First-principles data

| Crystal | Symmetry | System | Method | Remark | Result |
|---|---|---|---|---|---|
| V6Cu5Cs12O24 | No. 12 | - | r2SCAN+U | - | ΔH_f -2.1 eV/atom |
| Bi2Pd2TiCa | No. 122 | (103) face | r2SCAN meta-GGA | perhaps lowered by a distortion | surface formation energy 1.0 J/m^2 |